cubic ordered Mg₂Sn₀.₅Si₀.₅O₄ [No. 216] by rigid-ion Morse (force field) -> bulk modulus 149 GPa